{"compound": "Cd₃Pb₅Sn₂Se₄Te₆", "space_group": "C2, no. 5", "method": "r2SCAN", "remark": "doubtful: the cell and its end members may not have kept one structure", "Pb₄SnSe₂Te₃–Cd₄SnSe₂Te₃ mixing energy (Imm2 endmembers as reference) [meV/atom]": 15.82}